DFT results

r²SCAN run on Ti2Mn2Co2AlGe in P-4m2, no. 115 (remark: doubtful; without LO-TO splitting) finished: maximum zone-center phonon frequency (no LO-TO splitting) = 342 1/cm
GGA-PBEsol run on Co4PtNi4 in I4/mmm, no. 139 finished: cell volume per atom = 10.9 Å³/atom
GGA-PBEsol run on SiGe3 in I-42d, no. 122 finished: E_f = 0.01 eV per atom
revTPSS run on YTiBr6 in Fm-3m, no. 225 finished: net magnetic moment μ = 0.12 μB per atom
HSE run on MnAu2Ag6 in P-1, no. 2, under uniaxial strain of +1% in the [100] direction finished: electronic DOS in a window of about ±0.2 eV centered on the Fermi energy = 0.252 states/eV per atom, degree of spin polarisation around EF = -7.39 %, highest spin moment of any atom = 4.556 μ_B
GGA-PBEsol run on PbZnTe2 in R-3m, at 1 GPa finished: cell volume per atom = 26.9 Å³/atom
r²SCAN run on Cr2Ru5Rh5 in Pmmm finished: cell volume per atom = 13.3 Å³/atom
GAM run on Sr2Au2PAs in P-6m2, no. 187, under uniaxial strain of +1.2% in the [11-20] direction finished: cell volume per atom = 25.5 Å³/atom
HSE run on FeS6F2 in P-1, no. 2, AFM, alternating (100) planes finished: calculated band gap = 2.51 eV
rVV10 run on AgHg2InSe2S2 in P1, no. 1 (remark: doubtful: it includes the strain energy of another functional's geometry) finished: E_f = -0.27 eV per atom
r2SCAN+rVV10 run on HfTi4Se5Te5 in P3m1 finished: cell parameter a = 3.702 Å, cell length c = 32.22 Å, mass per unit volume = 6.090 g/cm³, mean nearest-neighbor separation = 2.661 Å
r²SCAN run on Ca3MgZn2N2As2 in Pm, no. 6 finished: median optical excitation energy = 4.167 eV
r2SCAN50 run on K2SiAsP in Ima2, no. 46 finished: calculated lowest direct bandgap = 4.561 eV
PBEsol+DMFT run on NiAg2Cu4 in R3m, no. 160, 10 GPa finished: long-time d-shell moment in the paramagnet (maximum over sites) = 0.251 μ_B, largest instantaneous d-electron local moment = 1.002 μ_B, quasiparticle mass enhancement factor m*/mb = 1.560
HSE06+BSE run on CH3N3O2Se in P-1 finished: binding energy of the first direct exciton = 3.100 eV, first bright exciton energy EX = 3.167 eV
GGA-PBEsol run on NiPbCl6 in R-3, no. 148 (remark: doubtful: the gap is so narrow that the bands may be inverted) finished: electron effective mass = 0.62 mₑ